First-principles data

| crystal | case | functional | change in GeH2 height from 0 to 14.8 fs [Å] | change in GeH2 height from 0 to 29.8 fs [Å] | change in GeH2 height from 0 to 49.3 fs [Å] | change in GeH2 height from 0 to 80.8 fs [Å] | change in GeH2 height from 0 to 137.8 fs [Å] | change in GeH2 height from 0 to 223.3 fs [Å] |
|---|---|---|---|---|---|---|---|---|
| (2×1)-reconstructed Si0.5Ge0.5(100) surface with one H bonded to each dimer atom and 2.4 HF per nm² added afterward | recoil ejection of GeH2 from the surface, kick along the outward normal to the group GeH2 as a whole, which has 1 Ge-Si and 1 Ge-Ge bonds to the surface and whose Ge lies 2.98 Å below the highest atom, 1.22 nm² cell at 0 K, one trajectory after a recoil of 5.64 eV | r²SCAN molecular dynamics | 0.55 | 1.03 | 1.51 | 2 | 2.51 | 3 |